Computed values

The reaction O-H* + Hf(NMe2)4 → O-Hf(NMe2)3* + HNMe2 (Hf(NMe2)4 = tetrakis(dimethylamido)hafnium) at a full inhibitor layer of p-toluidine (bound by toluidine + OH* → C7H8N* + H2O; 4.2 per nm²), less one molecule per cell, on a-HfO2 slab with 6.7 surface OH per nm² (slab cell with a surface area of 1.19 nm²) was studied in rev-vdW-DF2//r2SCAN+rVV10 (remark: not checked against measurements; from a constrained structure, not a true saddle; one patch of a glass that a learned potential made), where its transition-state energy (relative to the separated reactants) equals 2.27 eV, its activation barrier (from the adsorbed state) equals 3.01 eV and its shift of the transition-state energy by the inhibitor (inhibited less uninhibited surface, each at its best site) equals 3.94 eV.

The reaction LaCp3 → C15H14La* + H* (by C-H scission, with the H going to the surface's N; LaCp3 = tris(cyclopentadienyl)lanthanum) on clean TiN (100) facet (slab cell with a surface area of 1.16 nm²) was studied in rev-vdW-DF2//r2SCAN+rVV10 (remark: r2SCAN+rVV10 missed its lab check on barriers), where its activation barrier (from the adsorbed state) equals 0.82 eV and its transition-state energy (relative to the separated reactants) equals -0.20 eV.

The reaction Si-H* + Hf(MeCp)2Me(OMe) → Si-OMe* + HfH(MeCp)2Me (Hf(MeCp)2Me(OMe) = methoxo(methyl)bis(methylcyclopentadienyl)hafnium) on α-cristobalite SiO2(101) slab with 4.9 Si-H terminations per nm² of surface (1.63 nm² supercell, gas pressure 10 Pa) was studied in transition-state theory on HSE06-D3(BJ)//r2SCAN+rVV10 (remark: not checked against measurements), where its log10 of the rate constant of desorption of the gaseous product in s⁻¹ (250 °C) equals 12.9.